DFT results

* 4H-carborundum in No. 186, Ni_Si defect, 4H polytype, charge 0, spin 1, on the hexagonal site of Si, about Cs symmetry, nucleus: Ni with 4 C at 1.95 to 1.97 Å, part of the defect and with the most spin: r2SCAN on HSE06 geometries Voronoi spin population of the atom 1.094 electrons
* single Cr atom adsorbed on monolayer MoS2: rev-vdW-DF2 (remark: the same calculation in r2SCAN+rVV10 missed its lab check on barriers) minimum activation energy for surface diffusion by hopping 0.269 eV
* AlIr in No. 221, randomly located nitrogen interstitial defects (N_i), defect-to-lattice-site ratio 2.8:100, DFT site search used to set the initial position: r2SCAN on PBEsol geometries (remark: the interstitials may not be on their most stable site; many interstitials left their starting site) approximate relative contribution of iridium to the PDOS at EF 98 %, approximate relative contribution of aluminum to the PDOS at EF 1 %, approximate relative contribution of nitrogen to the PDOS at EF 1 %
* HCl adsorbed on hydroxylated α-cristobalite SiO2(101) with 4.9 single Si–OH groups per nm², molecular adsorbate, areal density 0.61 nm⁻²: r2SCAN+rVV10 adsorbate charge state from Bader charge analysis (net charge, electron gain negative) -0.02 e, adsorbate-induced shift of the vacuum level 0.07 eV
* gas-phase dissociative electron attachment e⁻ + Ir(CO)(PMe3) → Ir(PMe3)⁻ + CO: ωB97M-V//ωB97X-D3(BJ) (remark: not checked against measurements; includes a large, rough spin-orbit shift; a ground state's spin is unsure) thermodynamic threshold (T = 0 K) 2.40 eV
* h-BN in P63/mmc, interstitial H next to interstitial H, at the measured lattice, charge +1, spin 1/2, about Cs symmetry, nucleus: H with 1 B at 1.34 Å, part of the defect and with the most spin: HSE06 hybrid DFT (remark: this charge is never the stable one) ¹H principal hyperfine coupling constant (smallest in magnitude) 726 MHz, ¹H hyperfine parameter A2 (principal values ordered by magnitude) 729 MHz, largest-magnitude eigenvalue of A(¹H) 762 MHz
* NCCN(a) → CCN(a) + N(a) on the Ir(211) facet: RPBE//rev-vdW-DF2 (remark: not checked against measurements) reaction energy with each species adsorbed separately -0.79 eV
* the reaction RhF* → Rh* + F* on Si-terminated MnP-type RhSi(011) (axes b < a < c): rev-vdW-DF2 transition-state Rh–F bond length for the bond being broken 2.80 Å, rigid-slab imaginary frequency at the first-order saddle point, given as a positive number 44 cm⁻¹, net adsorbate charge at the transition state from Bader analysis -1.28 e, zero-point vibrational energy correction to the forward reaction barrier 0.00 eV
* gas-phase reaction BeF2 → BeF + F: CCSD(T)//PBE0-D3(BJ) (remark: not checked against measurements) bond dissociation enthalpy at 298 K 700.1 kJ/mol
* clean Ru(0001) surface, band of the symmetric C-H stretch of CH3 bonded to N (4 modes per cell) at the reacting site after the step Hf(NMe2)4 → Hf(NMe2)3* + NMe2*, 1.0 nm² surface cell: r2SCAN+rVV10 (remark: the product may have lower forms) mean bond distance of the stretching bonds 1.104 Å, interatomic force constant along the bond axis, from the Cartesian Hessian 26.7 eV/Å²
* gas-phase reaction SbH2(NiPr2) → SbH2(NHiPr) + propene: ωB97M(2)//PBE0-D3(BJ) (remark: not checked against measurements) one-step activation enthalpy at 298 K 262.9 kJ/mol
* single Ni adatom on a clean TiN(111) slab terminated by Ti: transition-state theory on rev-vdW-DF2 (remark: the same calculation in r2SCAN+rVV10 missed its lab check on barriers; the program warned about an electronic state) rate constant k_hop(25 °C) per path, easiest direction 3.3e+09 s⁻¹, rate constant k_hop(100 °C) per path, easiest direction 1.2e+10 s⁻¹, rate constant k_hop(250 °C) per path, easiest direction 5.2e+10 s⁻¹
* gaseous WOI, name: iodooxotungsten: ωB97M-V without VV10//ωB97X-D3(BJ) permanent electric dipole moment 1.68 D
* H⁺ dissociation from aqueous [Pd(OH)3(H2O)]⁻ to form [Pd(OH)4]²⁻: PBE0-D3(BJ)/SMD//B3LYP-D4 with 12 explicit outer waters (remark: the same calculation in ωB97M-V/SMD missed its lab check; the method's mean absolute error on like measurements is 2.2 log units) acid dissociation constant (pKa) at 25 °C 10.6
* single Ag atom on freestanding 1H-WSe2 monolayer with one Se vacancy in the top Se layer: rev-vdW-DF2 on r2SCAN+rVV10 geometries (remark: not checked against measurements) crossing barrier from the upper face to the lower face, with the landed adatom as initial state 5.42 eV, crossing barrier from the lower face to the upper face, with the landed adatom as initial state 3.93 eV
* the aqueous equilibrium [WO4]²⁻ + HF ⇌ [WO3F(OH)]²⁻: DLPNO-CCSD(T)/CBS//B3LYP-D4 plus ωB97M-V/SMD solvation with no outer waters (remark: not checked against measurements, and ωB97M-V/SMD's mean absolute error on binding constants is 8.1 log units) log_10 K (25 °C) 3.1
* gas-phase dissociative ionization e⁻ + TeH(NHMe) → TeH + NHMe⁺ (rearranged) + 2 e⁻: PBE0-D3(BJ)//ωB97X-D3(BJ) (remark: not checked against measurements) thermodynamic threshold (T = 0 K) 7.92 eV
* Si(111) slab whose topmost Si atoms each carry one H, reaction Si-H* + AlMe3 → Si-AlMe2* + CH4 (ligand exchange on a hydrogen-ended surface), cell area 1.15 nm²: RPBE//r2SCAN+rVV10 (remark: not checked against measurements) E(TS) − E(adsorbed reactants) 1.17 eV, barrier height measured from the separated reactants 1.33 eV, transition-state energy relative to the adsorbed products 1.54 eV, overall activation energy (maximum energy increase from any state to any later state, including desorption) 1.33 eV
* clean amorphous InGaZnO4 surface, C atom (bonded to O and W, and to O of the surface) of intact adsorbed W(CO)6, coverage 0.86 × 10¹⁴ cm⁻²: r2SCAN on r2SCAN+rVV10 geometries (remark: one small patch, and a learned potential made the glass; a bond of the surface opens; less sure, as electrons probably drifted into a level that the hole pulls down) net Bader charge of the core-ionized carbon atom, core-hole charge included 0.37 e, adsorbate Bader electron gain in the core-hole state (overstates charge transfer) 0.87
* gas-phase reaction Al(N(CH3)2)2(iPr-amd) → Al(CH3CH(CH3)NC(CH3)NCHCH3)(N(CH3)2)2 + CH3, iPr-amd: N,N'-diisopropylacetamidinate: ωB97M-V//PBE0-D3(BJ) (remark: not checked against measurements) reaction enthalpy at 298 K 325.6 kJ/mol
* bare W(110), reaction HfCl4 → HfCl3* + Cl* at a full inhibitor layer of methanesulfonic acid (bound by MeSO3H → CH3SO3* + ½ H2; 6.1 per nm²), less one molecule per cell,, 1.48 nm² cell: optB88-vdW//r2SCAN+rVV10 (remark: not checked against measurements; the inhibitors move aside, over an unknown barrier) reaction energy from the separated reactants to the adsorbed products -1.36 eV
* bare bixbyite In2O3(111), reaction In* + 3 HCl(g) + 2 NH3(g) → In vacancy holding 3 H + InCl3(NH3)2(g) at a top In atom (originally bonded to 5 O), 1.78 nm² cell: ωB97M-V//r2SCAN+rVV10 (remark: not checked against measurements) net reaction energy per atom removed -3.59 eV
* native oxide of tungsten, modeled as amorphous WO3 with 4.1 OH per nm², reaction O-H* + Ru(tmm)(CO)3 → O-Ru(CO)3(tmm·H)* (Ru(tmm)(CO)3 = tricarbonyl(trimethylenemethane)ruthenium) at a full inhibitor layer of butylphosphonic acid (bound by BuPO3H2 + OH* → PC4H10O3* + H2O; 1.4 per nm²), surface cell area 1.46 nm²: rev-vdW-DF2//r2SCAN+rVV10 (remark: not checked against measurements; one patch of a glass that a learned potential made) energy of the transition state with respect to the separated reactants 0.16 eV, ETS − EIS, with the adsorbed state as initial state (IS) 0.79 eV, ΔE‡ shift of the TS level by the inhibitor (inhibited − uninhibited, best site on each) -0.19 eV, reaction energy from the separated reactants to the adsorbed products -0.71 eV
* amorphous In-Ga-Zn oxide (In:Ga:Zn = 1:1:2), Zn atom (bonded to 4 O; to 5 O without the defect; 2.35 Å from the defect) at an O vacancy holding one H (charge -1; as H on metal; the missing O was bonded to 2 In and 2 Zn; nearest metals In at 1.7 Å, Zn at 1.9 Å, Zn at 2.0 Å, Zn at 2.6 Å and Zn at 3.3 Å): HSE06 on r2SCAN geometries (remark: such values missed their lab check; a learned potential made the glass; it may ionize in a larger cell; metals trap two of the electrons, and in HSE06 such forms are almost never as stable as charge +1; includes a lasting rearrangement of the glass) ⁶⁷Zn NQCC (C_Q) 31.1 MHz